Calculated properties

AgBiBr5Cs2I (space group #107) by PBE (remark: doubtful: it includes the strain energy of another functional's geometry) => mixing enthalpy with respect to Fm-3m Cs2AgBiBr6 and Fm-3m Cs2AgBiI6 4.836 meV atom⁻¹